Computed values

| compound | symmetry | functional | result |
|---|---|---|---|
| rhombohedral ZnMnCl4 (zinc manganese chloride) | #166 | r²SCAN+DMFT at 600 K with no U on the anions | share of incident solar energy absorbed by a 200 nm thin film in DMFT 0.0 %; DMFT-calculated linear absorption coefficient for 633 nm light 0.0 per μm |
| K3V3O8 | P-3m1 | r²SCAN+DMFT at 600 K with no U on the anions | share of incident solar energy absorbed by a 200 nm thin film in DMFT 42.6 % |